Calculations on Ti_In substitutional defect at a 30° Shockley partial with P core in InP (space group F-43m) (Burgers vector 1/6⟨112⟩, line along ⟨110⟩, glide plane (111), core structure: glide set, with its core atoms paired along the line, one defect per 16.7 Å of line) with DFT (r2SCAN) (remark: this method missed its lab check in Si) yield a defect–dislocation interaction energy, attraction counted as positive, Fermi energy 0.49 eV above the valence band edge of 0.15 eV and a defect–dislocation interaction energy, attraction counted as positive, Fermi energy 0.99 eV above the valence band edge of 0.21 eV.
With rev-vdW-DF2 on r²SCAN+rVV10 geometries, we obtain for one H2 molecule in Hf2Si2O5N2 in the amorphous state (guest in the most stable position of one cell, its centre 2.59 Å from the nearest atom of the empty glass, nearest guest–host pair H–Hf at 2.58 Å) (remark: not checked against measurements; a learned potential made the glass) a dissolution energy (referenced to the free gas, negative if favorable) of -0.25 eV.